DFT results

| Compound | Space group | Case | Method | Result |
|---|---|---|---|---|
| Na2Ga2OSe3 | C2 | +1% uniaxial strain along [010], other dimensions held | DFT (r2SCAN) | strain-induced change in total energy 0.485 meV/atom; stress along the uniaxial loading direction (positive for tension) 0.681 GPa |
| Sc2In2O | R-3m | - | r2SCAN+rVV10 | E_form -1.49 eV per atom |